Simulation summary

ordered BaMg0.5Zn2.5MnGeAs in I4/mmm was studied in r2SCAN, where its shear modulus equals 33 GPa and its Young's modulus equals 83 GPa.

Within r²SCAN+U, AlBe3O8V2 in P2_1/m (remark: the magnetic order is undecided) is found to have a largest atomic moment of 1.50 μB, a magnetisation of 0.10 T and a lead of parallel spins over the best other order of -5.3 meV per magnetic atom.

Fe4MnN5 in I-4 was studied in PBEsol, where its volume equals 9.1 Å³/atom.

Sr3Al5P in Pmmn was studied in r2SCAN, where its formation energy equals -0.45 eV/atom.

BeCu2SiTe4 in I-42m was studied in r²SCAN+rVV10, where its bulk modulus equals 62 GPa.

Within PBEsol, ordered W4.75Mo0.25Si in P4/mmm is found to have a bulk modulus of 302 GPa.

Within r2SCAN, ScMn2Si in C2 is found to have a net magnetic moment of 0.00 μB/atom.

SnSe7 in P1 was studied in r²SCAN+rVV10, where its density equals 4.61 g/cm³, its energy above competing phases equals 38 meV/atom and its cohesive energy equals 2.93 eV/atom.

Ni2O7V2 in Fdd2 was studied in r²SCAN+U, where its computed least direct gap equals 2.68 eV.

AgCaSe2 in Fd-3m was studied in r2SCAN, where its largest atomic moment equals 0.19 μB, its magnetisation equals 0.08 T, its size of the spin polarisation at Fermi level equals 62 % and its lead of parallel spins over the best other order equals 10 meV per magnetic atom.

The (10-1) facet of Ag2Bi2CaMg in P2_1/m was studied in r²SCAN+rVV10, where its work function equals 3.23 eV.

Ru2S5Sr in Pmn2_1 was studied in r2SCAN, where its density equals 5.14 g/cm³, its energy above competing phases equals 99 meV/atom and its cohesive energy equals 4.69 eV/atom.